Calculations on the band of the antisymmetric Si-O stretch of O bonded to two Si (mixed with the rock of CH3 bonded to N; antisymmetric N-C stretch of CH3 bonded to N; one mode per cell) at the reacting site after the step O-H* + SiMe2(NMe2)2 → O-SiMe(NMe2)2* + CH4 on amorphous SiO2 surface carrying 4.1 × 10¹⁴ OH/cm² (1.5 nm² cell) with rev-vdW-DF2 (remark: such values missed their lab check in r2SCAN+rVV10; one small patch, and a learned potential made the glass; the product may have lower forms) yield a vibrational frequency in the harmonic approximation of 1122 cm^-1.